Simulation summary

With r2SCAN meta-GGA, we obtain for 9R-barium ruthenium trioxide (under uniaxial strain of +1.5% in the [11̄00] direction) a mean transverse normal strain of -0.404 %.

Calculations on NbMo2S3Se3 (space group P3m1) (+1% uniaxial strain along [1-100], other dimensions held) with r2SCAN+D3(BJ) yield an average nearest-neighbour interatomic distance of 2.469 Å, a minimum first-shell coordination distance d_min of S of 2.422 Å and a longest S–neighbour distance in the first coordination sphere of 2.451 Å.

Calculations on CrPt₄ (space group I4/m) with r2SCAN meta-GGA (remark: not the ground state) yield a N(E) within ~0.2 eV of EF of 1.321 states/eV per atom, a spin polarization ratio near the Fermi energy of 44.29 % and a maximum spin magnetic moment on a single atom of 3.264 μ_B.

With HSE06 hybrid DFT, we obtain for MgHg₃S₄ (space group R3m) (biaxially strained by +4.5% in the (112̄0) plane, cell otherwise fixed) a calculated bandgap energy of 0.7 eV.